DFT results

Crystal, Space group, Case, Theory, Remark, Result
Zr3Zn2O (zirconium zinc oxide), P4132, (111) facet, RPBE, -, adsorption energy of H by RPBE -1.04 eV
Mg6CdIn, P-6m2, (0001) surface, RPBE, -, adsorption energy of H by RPBE -0.04 eV
(001)-oriented intermetallic Y2Au2In surface, P4/mbm, slab: large, RPBE, -, adsorption energy of H by RPBE -0.701 eV
(010)-oriented intermetallic Sr2Cd3 surface, Cmcm, -, RPBE, relaxed again to a volume 8% larger than its try's, adsorption energy of H by RPBE -0.16 eV
FeCo6Zn3, P21/m, (100) surface, RPBE, -, adsorption energy of H by RPBE -0.34 eV; adsorption energy of OH by RPBE -0.31 eV; adsorption energy of H less that of OH by RPBE -0.04 eV
BaCu4As2 (barium copper arsenide), R-3m, (0001) facet, RPBE, -, adsorption energy of H by RPBE -0.50 eV
Na4MnO4 (sodium manganese oxide), P-1, (011) facet, RPBE, relaxed again to a volume 11% larger than its try's, adsorption energy of H by RPBE 0.12 eV
Nd2AlGe6 (neodymium aluminum germanide), C2/m, (001) facet, RPBE, -, adsorption energy of H by RPBE 0.13 eV
La5Sb3 (lanthanum antimonide), P63/mcm, (0001) facet, RPBE, -, adsorption energy of H by RPBE -1.06 eV; adsorption energy of OH by RPBE -2.30 eV; adsorption energy of H less that of OH by RPBE 1.24 eV
TbSnGe (terbium tin germanide), Cmcm, (010) facet, RPBE, -, adsorption energy of H by RPBE -0.09 eV
intermetallic Sr2Au6Ga3, R-3c, -, RPBE, −0.07 eV on another face, adsorption energy of H by RPBE 0.226 eV
(110)-oriented intermetallic AcPtAl surface, P213, -, RPBE, -, adsorption energy of H by RPBE -0.504 eV; adsorption energy of CO by RPBE -1.03 eV; adsorption energy of H less that of CO by RPBE 0.52 eV
(110)-oriented B2 RhIn surface, -, -, RPBE, -, adsorption energy of H by RPBE -0.23 eV; adsorption energy of OH by RPBE 0.43 eV; adsorption energy of H less that of OH by RPBE -0.66 eV
(110)-oriented intermetallic Ta2Ni3 surface, P4/nmm, -, RPBE, -, adsorption energy of H by RPBE -0.788 eV; adsorption energy of CO by RPBE -2.34 eV; adsorption energy of H less that of CO by RPBE 1.55 eV
DyZrSb (dysprosium zirconium antimonide), I4/mmm, (001) facet, RPBE, -, adsorption energy of H by RPBE -0.32 eV; adsorption energy of Cl by RPBE -2.32 eV; adsorption energy of H less that of Cl by RPBE 2.00 eV
(102)-oriented ordered GaSb0.75As0.25 surface, I-42m, -, RPBE, relaxed again to a volume 9% larger than its try's, adsorption energy of H by RPBE 0.74 eV
(010)-oriented Ag2CdSnSe2S2 surface, Pc, -, RPBE, relaxed again to a volume 10% larger than its try's, adsorption energy of H by RPBE 0.84 eV
Pd6B, C2/c, (001) surface, RPBE, -, adsorption energy of H by RPBE -0.33 eV; adsorption energy of OH by RPBE 0.86 eV; adsorption energy of H less that of OH by RPBE -1.19 eV
(110)-oriented Al2GeS surface, I-42d, -, RPBE, -, adsorption energy of H by RPBE 0.08 eV
Zr6Ni2N (zirconium nickel nitride), C2/m, (001) facet, RPBE, -, adsorption energy of H by RPBE -0.88 eV
Sr3Ni2Ga3, C2/m, -, RPBE, -, adsorption energy of H by RPBE -0.46 eV
NaNi5Ge3, Cmcm, (001) surface, RPBE, -, adsorption energy of H by RPBE -0.56 eV; adsorption energy of S by RPBE -1.92 eV; adsorption energy of H less that of S by RPBE 1.36 eV
PrPt4B (praseodymium platinum boride), P6/mmm, "(10-12) facet, slab: large", RPBE, -, adsorption energy of H by RPBE -0.47 eV; adsorption energy of S by RPBE -1.712 eV; adsorption energy of H less that of S by RPBE 1.24 eV
VWO4 (vanadium tungsten oxide), Pbcn, (001) facet, RPBE, -, adsorption energy of H by RPBE 0.08 eV; adsorption energy of N by RPBE 0.61 eV; adsorption energy of H less that of N by RPBE -0.53 eV